Computed values

Calculations on a molybdenum interstitial (Mo_i) in 4H-carborundum (space group P6_3mc) (most stable geometry for each charge state) with r²SCAN (remark: the spin is unsure; not checked against measurements) yield a (2+/1+) double donor level above the valence band of 0.48 eV, a shift per unit pressure of the (+2/+1) defect level measured from the valence band edge, ET − EV of 0 meV/GPa and a pressure coefficient of the (+2/+1) transition level relative to the conduction band, as depth below the CBM of 2 meV/GPa.
Calculations on Ce-doped Pbcn Hf0.5Zr0.5O2 (6.25 cat.% Ce) (epitaxially strained to the (001) plane of the polar phase at -1% biaxial strain, in its own lowest-energy orientation, single Hf15Zr15Ce2O64 SQS) with HSE06 on r2SCAN+rVV10 geometries (remark: not checked against measurements) yield a calculated band gap (counting any defect levels) of 4.2 eV.